Computed values

crystal	symmetry	method	remark	result	lab value
YSCl	Pmmn	HSE06	-	calculated least direct gap 3.91 eV	-
CaThNb2O8	C2	HSE06	-	calculated least direct gap 5.57 eV; calculated band gap with spin-orbit coupling 5.29 eV; density 6.24 g/cm³; energy above competing phases 4 meV/atom	CaThNb2O8 (monoclinic, C2/c): density = 6.18 g/cm³ (powder)
Fe6Ti4O15	P-1	r2SCAN+U	-	calculated least direct gap 0.84 eV	-
Gd3ScO6	Cmc21	HSE06	-	calculated least direct gap 5.23 eV	-
GaSi2As	I-42d	HSE06	-	calculated least direct gap 1.20 eV	-
cesium tungstate	Pnma	HSE06	-	calculated least direct gap 6.54 eV	-
CuAlP2S6	R3	HSE06	-	calculated least direct gap 3.36 eV	-
TiSn2O6	P4_2/mnm	HSE06	-	calculated least direct gap 3.58 eV; calculated band gap with spin-orbit coupling 3.58 eV; density 6.15 g/cm³; energy above competing phases 39 meV/atom	-
Ag2MgGeO4	Pmn2_1	HSE06	-	calculated least direct gap 2.24 eV	-
IrSbSe4	C2/m	HSE06	-	calculated least direct gap 1.11 eV	-
Bi2ScSe4Cl	C2/m	HSE06	-	calculated least direct gap 2.37 eV	-
AgCuZnSiTe4	I-4	HSE06	-	calculated least direct gap 0.99 eV; calculated band gap with spin-orbit coupling 0.75 eV	-
monoclinic zinc tungstate	-	r2SCANh	-	calculated least direct gap 4.24 eV; calculated band gap with spin-orbit coupling 4.19 eV; density 7.96 g/cm³; energy above competing phases -56 meV/atom	density = 7.872 g/cm³ (sanmartinite, X-ray density)
In2AlN3	Cmc2_1	HSE06	-	calculated least direct gap 2.10 eV	-
low clinoenstatite magnesium metasilicate	-	HSE06	-	calculated least direct gap 6.72 eV	MgSiO3 (enstatite, Pbca): band gap = 8.8 eV (300 K, normal-incidence specular reflectance)
silver metasilicate	P2_12_12_1	r2SCAN	-	calculated least direct gap 1.03 eV	-
arsenic trioxide	Fd-3m	HSE06	-	calculated least direct gap 5.47 eV; density 3.29 g/cm³; energy above competing phases -105 meV/atom	band gap = 4.0 eV (senarmontite type), density = 3.86 g/cm³ (cubic)
Mg3MoO6	R-3	HSE06	-	calculated least direct gap 3.94 eV	-
strontium dialuminate	C2/c	HSE06	-	calculated least direct gap 5.54 eV; calculated band gap with spin-orbit coupling 5.54 eV; density 3.25 g/cm³; energy above competing phases 1 meV/atom	SrAl4O7 (C2/c): optical gap = 5.11 eV (powder, doped with 15% Dy3+, combustion synthesis, UV absorption); SrAl4O7 (β, orthorhombic, Cmme): density = 4.84 g/cm³ (single crystal, X-ray density, phase prepared at high pressure)
BaBi2O4	C2/m	HSEsol	-	calculated least direct gap 3.94 eV; density 7.00 g/cm³; energy above competing phases -30 meV/atom	-
Ho2CF2	P-3m1	HSE06+D3	4f levels left out	calculated least direct gap 2.12 eV	-
ZnGa4As4S	R3m	HSE06	-	calculated least direct gap 1.35 eV; density 5.00 g/cm³; energy above competing phases 21 meV/atom	-
ZnBeSi2N4	I-4	HSE06	-	calculated least direct gap 4.97 eV; density 4.18 g/cm³; energy above competing phases 58 meV/atom	-
BaLaMgRuO6	Cm	HSE06	-	calculated least direct gap 2.57 eV	-